Simulation summary

clean molybdenum (110) versus OH-terminated amorphous SiO₂ (4.1 OH/nm²), initial uptake of Mo(CO)6 after the inhibitor 2,2,6,6-tetramethyl-3,5-heptanedione (enol) (100 Pa; a full layer wherever it stays), precursor partial pressure 10 Pa / transition-state theory on rev-vdW-DF2//r2SCAN+rVV10 (no better than guessing on published processes) (remark: this method missed its lab check on sticking probabilities; first steps on ideal surfaces, not a film's selectivity; one patch of a glass that a learned potential made; the slab has a lower form; this approach missed its lab check on selectivity; uptake on Mo(110) is rough; uptake on SiO2 is rough) / lg of the substrate-to-substrate uptake rate ratio, Mo(110) divided by SiO₂, T = 150 °C 7.9 / lg of the substrate-to-substrate uptake rate ratio, Mo(110) divided by SiO₂, T = 250 °C 6.1 / lg of the substrate-to-substrate uptake rate ratio, Mo(110) divided by SiO₂, T = 350 °C 4.9